Computed values

Compound  Space group  System  Theory  Remark  Result
Ba$_2$TiSnO$_6$  P4/mmm, tetragonal  ε$_{biax}$ = +3% in the (001) plane  r²SCAN  -  energy relative to the unstrained cell 21.98 meV/atom; mean in-plane stress, positive in tension 8.566 GPa
ordered In$_{0.4}$Ga$_{0.6}$P$_{0.8}$As$_{0.2}$  Imm2, orthorhombic  -  PBE  -  volume 23.6 Å³/atom
Co$_2$NiP$_2$O$_8$  P2$_1$/c, monoclinic  -  PBE+U  -  magnetic moment 0.00 μB/atom
SnAl$_4$  R$\bar{3}$m, rhombohedral  -  PET-OMat-S (machine-learned potential)  without LO-TO splitting  highest zone-center phonon 311 cm-1